Calculated properties

r²SCAN+rVV10 predicts that Ag4Sn3Te8 (R-3m) has a ⟨V_Bader⟩(Ag) of 22.1 Å3, a ⟨V_Bader⟩(Sn) of 21.2 Å3 and a ⟨V_Bader⟩(Te) of 36.9 Å3.

r²SCAN predicts that Ca2GeO4 (Fddd) has a ⟨V_Bader⟩(Ca) of 12.5 Å3, a ⟨V_Bader⟩(Ge) of 8.1 Å3 and a ⟨V_Bader⟩(O) of 16.1 Å3.

r²SCAN gives NdCo2Al8 (Pbam) a ⟨V_Bader⟩(Nd) of 20.4 Å3, a ⟨V_Bader⟩(Co) of 30.7 Å3 and a ⟨V_Bader⟩(Al) of 11.8 Å3.

r²SCAN predicts that Al9Ti2Y3 (Immm) has a ⟨V_Bader⟩(Y) of 16.9 Å3, a ⟨V_Bader⟩(Ti) of 14.0 Å3 and a ⟨V_Bader⟩(Al) of 21.9 Å3.

r²SCAN predicts that CuNbRh2 (P4/mmm) has a ⟨V_Bader⟩(Nb) of 12.2 Å3, a ⟨V_Bader⟩(Rh) of 16.2 Å3 and a ⟨V_Bader⟩(Cu) of 11.4 Å3.

r²SCAN+U gives Cs2F6NaNi (C2/m) a ⟨V_Bader⟩(Cs) of 32.1 Å3, a ⟨V_Bader⟩(Na) of 8.0 Å3, a ⟨V_Bader⟩(Ni) of 7.1 Å3 and a ⟨V_Bader⟩(F) of 14.5 Å3.

r²SCAN gives CaMg3Al2 (C2/m) a ⟨V_Bader⟩(Ca) of 15.5 Å3, a ⟨V_Bader⟩(Mg) of 10.9 Å3 and a ⟨V_Bader⟩(Al) of 44.8 Å3.

r²SCAN+rVV10 gives C8H3ClN3OS4 (Pna21) a ⟨V_Bader⟩(C) of 9.2 Å3, a ⟨V_Bader⟩(H) of 6.1 Å3, a ⟨V_Bader⟩(O) of 16.6 Å3, a ⟨V_Bader⟩(N) of 17.0 Å3, a ⟨V_Bader⟩(S) of 22.4 Å3 and a ⟨V_Bader⟩(Cl) of 29.8 Å3.

r²SCAN gives CuRuScZr (F-43m) a ⟨V_Bader⟩(Sc) of 10.6 Å3, a ⟨V_Bader⟩(Zr) of 14.4 Å3, a ⟨V_Bader⟩(Ru) of 25.3 Å3 and a ⟨V_Bader⟩(Cu) of 17.8 Å3.

r²SCAN gives HfNb2Ti2 (P21/m) a ⟨V_Bader⟩(Hf) of 19.0 Å3, a ⟨V_Bader⟩(Ti) of 14.3 Å3 and a ⟨V_Bader⟩(Nb) of 22.7 Å3.

r²SCAN gives Al2Au8V (Cm) a ⟨V_Bader⟩(V) of 11.3 Å3, a ⟨V_Bader⟩(Au) of 20.9 Å3 and a ⟨V_Bader⟩(Al) of 6.2 Å3.

r²SCAN predicts that Cu4Rb2S9Y4 (C2/m) has a ⟨V_Bader⟩(Rb) of 25.1 Å3, a ⟨V_Bader⟩(Y) of 14.3 Å3, a ⟨V_Bader⟩(Cu) of 13.8 Å3 and a ⟨V_Bader⟩(S) of 27.8 Å3.